La4N2Se3 (space group C2/c) by r2SCAN+rVV10 → ΔHf -2.16 eV per atom
Hf7N8 (space group No. 2) by r2SCAN+rVV10 → compression modulus 255 GPa